## cubic KF(100)/tetragonal MgSiAs2(001) stack
r2SCAN+rVV10 results
ideal work of separation: 0.136 J/m2
shortest interfacial contact distance: 3.06 Å
interfacial dipole energy: -0.270 eV

## orthorhombic SrGa2Te4(010) deposited on rhombohedral RbLaO2(0001)
r2SCAN+rVV10 with HSE06 band edges results
valence band offset Ev(SrGa2Te4) − Ev(RbLaO2): 1.48 eV
conduction band offset Ec(SrGa2Te4) − Ec(RbLaO2): -2.42 eV

## ZrSi/Si(001) stack
r2SCAN meta-GGA results
interfacial energy: 1.62 J/m2

## cubic LiBr(110)/cubic Si(110) stack, lattice match 3
r2SCAN+rVV10 results
ideal work of separation: 0.752 J/m2
shortest interfacial contact distance: 2.55 Å
interfacial dipole energy: -1.34 eV

## β-W-type Nb3In
r2SCAN meta-GGA results
magnetic moment per atom: 0.00 μB per atom

## Fm-3m Au(100) on Fm-3m TiC(100)
r2SCAN+rVV10 results
ideal work of separation: 1.87 J/m2
shortest interfacial contact distance: 2.23 Å
work function of Au minus that of TiC: 0.507 eV

## rhombohedral Ni3S2(01-12)/monoclinic HgCdO2(11-1) stack
r2SCAN+rVV10 results
remark: this method failed a lab check: work of separation
ideal work of separation: 0.863 J/m2

## P4mm BaTiO3(100) on P63/mmc InSe(0001)
r2SCAN+rVV10 with HSE06 band edges results
valence band offset Ev(BaTiO3) − Ev(InSe): -1.55 eV
conduction band offset Ec(BaTiO3) − Ec(InSe): 0.617 eV